{"formula": "pristine (110) surface of RuO2", "case": "reaction H2 → H* + H*, supercell area of 1.18 nm²", "xc": "rev-vdW-DF2//r2SCAN+rVV10", "remark": "r2SCAN+rVV10 missed its lab check on barriers; its electronic state is in doubt; r2SCAN+rVV10's magnetism here may be an artefact", "activation energy from the adsorbed state [eV]": 0.34, "apparent barrier (transition state vs. separated reactants) [eV]": -0.16}